Calculated properties

Q: What does r²SCAN give for VBO₄ in I4̄?
A: The min. optical phonon freq. is 120 cm-1 and the negative-permittivity bandwidth in the 770–1250 cm⁻¹ range is 298 cm-1.

Task: estimate the r²SCAN+rVV10 result for ordered Sn₀.₁₂₅Ge₀.₈₇₅Te in R3m.
Answer: min. optical phonon freq. 51 cm-1 and top of the phonon spectrum at Γ with the LO–TO correction applied 181 cm-1

Q: What does r²SCAN+U give for AlMnBaF₇ in C2/c?
A: The min. optical phonon freq. is 39 cm-1.

Q: What does r²SCAN give for NbGa₄O₈ in C2/m?
A: The min. optical phonon freq. is 100 cm-1.

Q: What does r²SCAN+rVV10 give for TlBiTe2 in P63/mmc?
A: The min. optical phonon freq. is 26 cm-1 and the top of the phonon spectrum at Γ with the LO–TO correction applied is 138 cm-1.

Q: What does r²SCAN+rVV10 give for V5SbO15 in P4/n?
A: The min. optical phonon freq. is 61 cm-1 and the top of the phonon spectrum at Γ with the LO–TO correction applied is 1015 cm-1.

Q: What does r²SCAN+U+rVV10 give for Cu2TiO3 in Pmmn?
A: The min. optical phonon freq. is -59 cm-1 and the top of the phonon spectrum at Γ with the LO–TO correction applied is 690 cm-1.

Q: What does r²SCAN give for marcasite LiO₂?
A: The min. optical phonon freq. is 159 cm-1.

Task: estimate the r²SCAN+rVV10 result for Sr₂EuP₂O₈ in R3̄m.
Answer: min. optical phonon freq. 37 cm-1

Task: estimate the r²SCAN+rVV10 result for rock-salt PbTe in Fm3̄m.
Answer: min. optical phonon freq. 32 cm-1 and top of the phonon spectrum at Γ with the LO–TO correction applied 118 cm-1

Q: What does r²SCAN+rVV10 give for MnSb₂S₄ in R3̄m?
A: The min. optical phonon freq. is 40 cm-1.

Q: What does r²SCAN+U give for monoclinic NbFeO₄ in P2/c?
A: The min. optical phonon freq. is 136 cm-1.

Q: What does r²SCAN+rVV10 give for Sn₃CaTe₄ in R3m?
A: The min. optical phonon freq. is 26 cm-1 and the top of the phonon spectrum at Γ with the LO–TO correction applied is 176 cm-1.

Q: What does r²SCAN+U give for FeNaPO₄ in P2₁/c?
A: The min. optical phonon freq. is 53 cm-1.

Q: What does r²SCAN+U+rVV10 give for HfCu₂O₃ in Pmmn?
A: The min. optical phonon freq. is -30 cm-1 and the top of the phonon spectrum at Γ with the LO–TO correction applied is 703 cm-1.

Q: What does r²SCAN give for WGdN₃ in Pna2₁?
A: The min. optical phonon freq. is 75 cm-1.

Task: estimate the r²SCAN+D4 result for ZrO₄Se in P2₁2₁2₁.
Answer: min. optical phonon freq. 50 cm-1, top of the phonon spectrum at Γ with the LO–TO correction applied 883 cm-1, summed width of the hyperbolic frequency windows 476 cm-1 and wavenumber of the lowest infrared-active vibration 54 cm-1

Task: estimate the r²SCAN+U+rVV10 result for CuBF₅ in Pnma.
Answer: min. optical phonon freq. -50 cm-1

Task: estimate the r²SCAN+rVV10 result for HgCsF₄ in C2/c.
Answer: min. optical phonon freq. 40 cm-1

Task: estimate the r²SCAN result for UInBa₂S₆ in P2₁/c.
Answer: min. optical phonon freq. 50 cm-1

Q: What does r²SCAN give for Cd₁₃Na in Fm3̄c?
A: The min. optical phonon freq. is 30 cm-1, the ω_max(Γ) without LO-TO splitting is 156 cm-1 and the in-phase vibration frequency of Na and its periodic replicas is 32 cm-1.

Task: estimate the r²SCAN+U result for NiBa₄O₅ in P4/nmm.
Answer: min. optical phonon freq. 31 cm-1

Task: estimate the r²SCAN+U result for V₄RhCr₃Ca₈O₂₄ in P1̄.
Answer: min. optical phonon freq. 95 cm-1

Q: What does r²SCAN+rVV10 give for Pb3Bi2Te6 in Cmcm?
A: The min. optical phonon freq. is -18 cm-1 and the top of the phonon spectrum at Γ with the LO–TO correction applied is 143 cm-1.